Calculated properties

tetragonal strontium titanate, La substituting for Sr (La_Sr), charge +1, atom: Sr with 12 O at 2.64 to 2.90 Å, 3.9 Å from the defect; HSE06 ΔSCF on r2SCAN geometries (remark: such values missed their lab check, which had only other elements); Sr 3d core-level shift (CLS) referenced to the ideal bulk crystal -0.07 eV